MACE-MPA-0+D3(BJ) (machine-learned potential) run on NpTeO5, ultrathin sheet finished: mean in-plane Young's modulus of the sheet = 49.55 N/m